r2SCAN meta-GGA gives the Ba-Rh-Au compound Ba₂RhAu in Amm2 a reflectance at 450 nm of 49 %, a reflectance at 550 nm of 49 %, a reflectance at 633 nm of 49 % and a reflectance at 650 nm of 49 %.